First-principles data

[Co(H2PO4)3(H2O)3]⁻ in aqueous solution, octahedral, quartet, ligand bound by 3 phosphoryl O, protonated at phosphoryl O ×6; ligand, in any protonation state: phosphate
functional: B3LYP-D4/C-PCM with 12 explicit outer waters
average bond distance between Co and the phosphoryl O of the ligand: 2.126 Å
average Co–OH₂ bond length: 2.141 Å
number of H-bonds donated to outer-shell waters: 6
number of H-bonds accepted from outer-shell waters: 9